Simulation summary

DFT (PBEsol) run on rhombohedral In2Al5P3Sb4 (R3m, #160) finished: calculated gap between filled and empty levels = 0.000 eV
DD-RSH-CAM run on orthorhombic LiMnPO4 (Cmcm, #63), substitutional iron impurity at the manganese site, 1 out of 4 (remark: not the ground state) finished: calculated gap between filled and empty levels = 6.736 eV, net spin moment of the cell = 19 μB, largest spin moment on one atom = 4.494 μB
GFN1-xTB (tight binding) run on monoclinic ordered Ge0.6Si0.4 (C2/c, #15), substitutional gallium impurity at the germanium site (site 1 of 3), 1 out of 18 finished: calculated gap between filled and empty levels = 0.000 eV
SOGGA11-X run on monoclinic CdHgSSe (Cm, #8), substitutional bismuth impurity at the sulfur site (site 1 of 4), 1 out of 8 finished: calculated gap between filled and empty levels = 0.000 eV, net spin moment of the cell = 1 μB, largest spin moment on one atom = 0.318 μB
hybrid DFT (HSE06) run on rhombohedral FrTlCl3 (R-3, #148) finished: calculated gap between filled and empty levels = 2.161 eV
TASK run on orthorhombic MgSiN2 (Pna21), Rh substituting for Mg, 1 in 8 finished: calculated gap between filled and empty levels = 1.144 eV
r2SCAN+D4 run on monoclinic Ga2Al2AsSb3 (Cm, #8) finished: calculated gap between filled and empty levels = 0.000 eV
hybrid DFT (HSE06) run on orthorhombic K2P3 (Fddd, #70), neutral phosphorus vacancy (site 1 of 2), 40-atom host supercell finished: calculated gap between filled and empty levels = 0.863 eV, net spin moment of the cell = 1 μB, largest spin moment on one atom = 0.138 μB
hybrid DFT (HSE06) run on Hg2STe (I-42d), neutral Te-on-Hg antisite, 32-atom cell finished: calculated gap between filled and empty levels = 0.000 eV, largest spin moment on one atom = 0.000 μB
DFT (PBEsol) run on triclinic In2Ga5P3Sb4 (P1, #1), substitutional silicon impurity at the gallium site (site 3 of 5), 1 out of 15 finished: calculated gap between filled and empty levels = 0.000 eV
DFT-LDA run on rhombohedral Ge13Si (R3, #146), neutral germanium vacancy (site 5 of 5), 42-atom host supercell finished: calculated gap between filled and empty levels = 0.000 eV
hybrid DFT (HSE06) run on tetragonal Ag4SiO4 (P42/n, #86), substitutional antimony impurity at the silicon site, 1 out of 4 finished: calculated gap between filled and empty levels = 0.000 eV